Simulation summary

orthorhombic ScNb₂VB₄ (space group #38)
functional: r2SCAN meta-GGA
E_f: -0.70 eV/atom

hexagonal PbMg₂S₃O₁₂ (space group #176)
functional: LAK
remark: doubtful: it includes the strain energy of another functional's geometry
E_f: -2.06 eV/atom

Cs2Tl2Cl3F3 (space group R3m)
functional: PET-MAD-S 1.6+D3(BJ) (machine-learned potential)
E_f: -2.06 eV/atom

monoclinic Ru₃IrO₈ (space group #10)
functional: revPBE
remark: doubtful: it includes the strain energy of another functional's geometry
E_f: -0.78 eV/atom

rhombohedral Mg₂SnGeO₆ (space group #146)
functional: GGA-PBEsol
E_f: -2.20 eV/atom

monoclinic InGa₃AsPSb₂ (space group #8)
functional: GGA-PBEsol
E_f: -0.17 eV/atom

In8AlGaAs10 (space group Pm)
functional: DFT-LDA
remark: doubtful: it includes the strain energy of another functional's geometry
E_f: -0.21 eV/atom

2H-WTe₂, 2D slab, 1 ML
functional: r2SCAN meta-GGA
remark: doubtful: it includes the strain energy of another functional's geometry
E_f: -0.09 eV/atom

trigonal NiSi₂ (space group #164)
functional: GGA-PBE
E_f: -0.10 eV/atom
experiment: NiSi2 (CaF2 type, Fm-3m): formation enthalpy = -20.7 kcal/mol

cubic SrF₂
functional: GGA-PBE
E_f: -3.93 eV/atom
experiment: formation enthalpy = -289 kcal/mol (298 K)

trigonal Cs₂PtC₂ (space group #164)
functional: GGA-PBEsol
E_f: -0.09 eV/atom

monoclinic Ni₂GeSi (space group #11)
functional: GGA-PBEsol
E_f: -0.47 eV/atom

monoclinic In₄Se₃S (space group #6), 2D slab, 1 ML
functional: r²SCAN+D3(BJ)
E_f: -0.63 eV/atom

rhombohedral BiSbSe₃ (space group #160), 2D slab, 1 ML
functional: PBE+D3(BJ)
E_f: -0.25 eV/atom

rhombohedral SnSi₃ (space group #160)
functional: PET-OMat-S (machine-learned potential)
E_f: 0.14 eV/atom

trigonal WMoN₂ (space group #156)
functional: r2SCAN meta-GGA
remark: doubtful: it includes the strain energy of another functional's geometry
E_f: -0.42 eV/atom

orthorhombic TiNiGeSi (space group #31)
functional: RPBE
remark: doubtful: it includes the strain energy of another functional's geometry
E_f: -0.36 eV/atom

low cristobalite (SiO₂)
functional: SevenNet-l3i5+D3(BJ) (machine-learned potential)
E_f: -2.81 eV/atom
experiment: formation enthalpy = -909.5 kJ/mol (α-cristobalite, 298 K)

GaBi (space group P4/nmm)
functional: GGA-PBE
remark: doubtful: it includes the strain energy of another functional's geometry
E_f: 0.06 eV/atom

rhombohedral Ge₂S₃Se (space group #166)
functional: PET-OMAD-S (machine-learned potential)
E_f: -0.25 eV/atom

trigonal Sn₂PtS₄Se₂ (space group #156)
functional: DFT-LDA
remark: doubtful: it includes the strain energy of another functional's geometry
E_f: -0.46 eV/atom

tetragonal LiAg₃Be₄P₄ (space group #107)
functional: PET-OMat-S (machine-learned potential)
E_f: -0.20 eV/atom

trigonal TiMoC (space group #156)
functional: GGA-PBE
E_f: -0.50 eV/atom

BaZrTe6 (space group Amm2)
functional: r2SCAN meta-GGA
remark: doubtful: it includes the strain energy of another functional's geometry
E_f: -0.78 eV/atom

triclinic InGa₂Al₃As₃P₃ (space group #1)
functional: r2SCAN meta-GGA
remark: doubtful: it includes the strain energy of another functional's geometry
E_f: -0.55 eV/atom

orthorhombic Be₂Mg₃O₅ (space group #44)
functional: MACE-MPA-0+D3(BJ) (machine-learned potential)
E_f: -2.75 eV/atom

monoclinic Pb₂SSe (space group #8)
functional: revTPSS
E_f: -0.52 eV/atom

monoclinic Pb₃ZrTi₂O₉ (space group #6)
functional: rSCAN
remark: doubtful: it includes the strain energy of another functional's geometry
E_f: -2.64 eV/atom

ZrTa2 (space group I4/mmm)
functional: WC
remark: doubtful: it includes the strain energy of another functional's geometry
E_f: 0.09 eV/atom

Na4SrCaV8O24 (space group P422)
functional: DFT-LDA
remark: doubtful: it includes the strain energy of another functional's geometry
E_f: -2.71 eV/atom

orthorhombic AuAg₉InBi (space group #38)
functional: PET-MAD-S 1.6 (machine-learned potential)
E_f: 0.02 eV/atom

In2GaAs3 (space group P3m1)
functional: PBE+D3(BJ)
remark: doubtful: it includes the strain energy of another functional's geometry
E_f: -0.20 eV/atom